Calculated properties

Compound & Space group & Case & Method & Electron work function [eV] & measured \\
\hline
Ta7Mo2Pb & P4/nmm & (001) surface & r2SCAN+rVV10 & 4.36 & - \\
PdTlPb & F-43m & (110) surface & r2SCAN+rVV10 & 4.12 & - \\
(010)-oriented MAB phase AlMo2B2 surface & - & - & r2SCAN+rVV10 & 4.28 & - \\
BaPd2Si & Pnma & (011) surface & r2SCAN meta-GGA & 1.84 & - \\
(121)-oriented orthorhombic W2C surface & - & - & r2SCAN meta-GGA & 4.80 & W2C (phase not stated): work function = 3.85 eV (polycrystal, carburised W wire, phase presumed W2C, Richardson constant A = 0.35 A/cm2/K2, thermionic emission) \\
(10-17)-oriented Cu4SrAs2 surface & R-3m & - & GGA-PBE & 4.06 & - \\
YPd2P2 & I4/mmm & (112) surface & r2SCAN+rVV10 & 4.18 & - \\
(201)-oriented La3Si2 surface & P4/mbm & - & GGA-PBE & 3.04 & - \\